Calculated properties

We ran PBEsol on CsKBrI [P4mm, #99] ((100) in-plane biaxial strain of -2%) (remark: without LO-TO splitting) and found that its highest-frequency Γ mode without LO–TO splitting is 97 1/cm.
We ran PBEsol on GeTi₃O₈ [P312, #149] (under uniaxial strain of -4.5% in the [0001] direction) (remark: without LO-TO splitting) and found that its highest-frequency Γ mode without LO–TO splitting is 1052 1/cm.
When tetragonal TlS [I4/mcm, #140] is calculated with PBE (remark: without LO-TO splitting), the highest-frequency Γ mode without LO–TO splitting is 283 1/cm.
When SnGe₇SSe₇ [Pm, #6] is calculated with rVV10 (remark: without LO-TO splitting), the highest-frequency Γ mode without LO–TO splitting is 280 1/cm.